[r²SCAN] rhombohedral TiMoN₂ [R3̄m]: elastic shear modulus = 154 GPa, elastic modulus (E) = 399 GPa